DFT results

| Compound | Symmetry | Case | Method | Remark | Result |
|---|---|---|---|---|---|
| NbMoCo | Cm | at 7.5 GPa | DFT-r2SCAN | - | longest Mo bond length in the first coordination shell 3.038 Å; ΔV/V_0 -3.193 % |
| SnS2 | - | sheet, -2.4% biaxial strain in its plane | DFT-PBEsol | - | conduction band minimum below the vacuum level 5.06 eV |
| IrCoPb2 | P4/mmm | - | TASK | - | net spin moment 0.53 μB/atom |
| ZrIrCo4 | F-43m | +1.5% uniaxial strain along [001] | DFT-PBEsol | - | electronic density of states near the Fermi level (within about 0.2 eV) 1.264 states/eV per atom; spin polarisation of the electronic states near the Fermi level -64.21 %; maximum atom-resolved spin moment 1.453 μB; magnetocrystalline anisotropy energy E_MCA (positive favors an easy axis) 0.104 meV atom⁻¹; magnetocrystalline anisotropy energy per unit volume (positive values favor an easy axis) 1.327 MJ/m³; element-resolved orbital moment for the most magnetic element 0.059 μB |
| CoTi2VO6 | R3 | - | PBE+U | - | net spin moment 0.00 μB/atom |
| V2FeGaN | P4/mmm | - | DFT (LDA) | - | calculated E_gap 0.00 eV |
| CrCo3 | I4/mmm | (001) plane strained biaxially by +0.5% | DFT-PBEsol | doubtful | cell volume per atom 10.3 Å³/atom |
| Hf2ZrCo4Ge2Si2 | Immm | - | r2SCAN+rVV10 | - | cell volume per atom 14.0 Å³/atom |
| Ag2Cr3TaS8 | R-3m | spins parallel | DFT-HSE06 | - | maximum atom-resolved spin moment 3.032 μB |
| Ag2B | P63/mmc | - | DFT-HSE06 | - | ΔE_f 0.86 eV atom⁻¹ |
| Rh3Zn2Sb | P-3m1 | under uniaxial strain of -1.6% in the [11-20] direction | DFT-PBEsol | - | electronic density of states near the Fermi level (within about 0.2 eV) 0.410 states/eV per atom |
| NbW4Mo5 | P4/mmm | under uniaxial strain of +2% in the [001] direction | r2SCAN+rVV10 | - | electronic density of states near the Fermi level (within about 0.2 eV) 0.576 states/eV per atom |